First-principles data

Pb2TiSnO6 [I4mm] was studied in MACE-MPA-0+D3(BJ) (machine-learned potential) (remark: doubtful: the cell and its end members may not have kept one structure), where its energy of mixing from PbTiO3 and PbSnO3 in the P4mm structure equals 5.236 meV/atom.